Compound  Space group  Functional  Result
Ru₂ScB₃  Cmcm, #63  DFT-r2SCAN  electric field gradient V_zz at Sc 1.73 ×10²¹ V/m²; electric field gradient asymmetry η at the scandium nucleus 0.05; Sc quadrupolar coupling constant C_Q (absolute value) 9.22 MHz; highest Sc NQR frequency 1.98 MHz
Ni₂SbTe  P6̄m2, #187  DFT-r2SCAN  Sb quadrupolar coupling constant C_Q (absolute value) 138 MHz; highest Sb NQR frequency 41.4 MHz; electric field gradient V_zz at Te 3.52 ×10²¹ V/m²; electric field gradient asymmetry η at the tellurium nucleus 0.00